{"compound": "monoclinic Mn2Hg2SeTe3", "space_group": "Cm", "system": "fixed Zn2Hg2SeTe3 cell", "method": "HSE06", "magnetization M [μB/atom]": 1.25}
{"compound": "triclinic Mg3PbZn2S6", "space_group": "P1", "system": "fixed Mg3HgZn2S6 cell", "method": "GW (G₀W₀@r2SCAN)", "calculated band gap [eV]": 2.78}
{"compound": "monoclinic Pt10CoNi", "space_group": "P2/m", "method": "PBEsol", "remark": "not the ground state", "V/N [Å^3/atom]": 14.6}
{"compound": "MgVF5", "space_group": "C2/c", "system": "on the lattice of MgInF5", "method": "LDA", "maximum local spin moment [μB]": 1.871}
{"compound": "C4H20B4Cl2N2O6", "space_group": "P-1", "method": "rVV10", "V/N [Å^3/atom]": 9.4}
{"compound": "trigonal Sn3Zr2SSe9", "space_group": "P3m1", "method": "rev-vdW-DF2", "V/N [Å^3/atom]": 25.5}
{"compound": "tetragonal MoGeO4", "space_group": "P-421m", "method": "HSE06", "maximum local spin moment [μB]": 1.761}
{"compound": "tetragonal Li2LaYS4", "space_group": "I-4m2", "method": "r2SCAN-L", "heat of formation [eV/atom]": -2.03}
{"compound": "Ni3Tl2Se2", "space_group": "R-3m", "method": "PBEsol", "reflectance at 589 nm [%]": 46.30, "optical constant n at 589 nm": 3.228, "k (589 nm)": 2.483, "optical constant n at 193 nm": 1.286, "k (193 nm)": 2.241}
{"compound": "tetragonal TaV2Mo2Si10", "space_group": "I4/mmm", "method": "PBEsol", "calculated band gap [eV]": 0.00}
{"compound": "tetragonal TaRu4Ge3", "space_group": "I4/mmm", "method": "LDA", "remark": "doubtful: it includes the strain energy of another functional's geometry", "heat of formation [eV/atom]": -0.28}
{"compound": "N3Cl", "space_group": "Cmc21", "method": "HSE06+D3", "distance from chlorine to the furthest atom in its first coordination sphere [angstrom]": 1.719}